DFT results

The etch step (*O)3ZrF + HF(g) → (*O)2ZrF2···*OH (HF adding across the Zr-O back bond; Zr in place of the reacting Si atom) on α-cristobalite SiO2(101) with 4.9 single silanols per nm² (1.63 nm² cell) was studied in rev-vdW-DF2//r²SCAN+rVV10 (remark: r2SCAN+rVV10 missed its lab check on barriers; a lower adsorbed state, with the proton already passed, may exist; a lower path may exist), where its intrinsic activation barrier (referenced to the adsorbed reactants) equals 0.38 eV.